First-principles data

Q: What does rev-vdW-DF2 give for breakdown of Co(CO)2 already adsorbed on Al/Co-terminated CoAl(110) into Co(CO)* and CO*?
A: The Co-C separation at the saddle point for the dissociating bond is 2.86 Å, the TS imaginary mode frequency with a frozen slab (absolute value) is 91 cm^-1, the net Bader charge of the adsorbate at the transition state is -1.57 e and the ΔZPE‡ (forward) is -0.04 eV.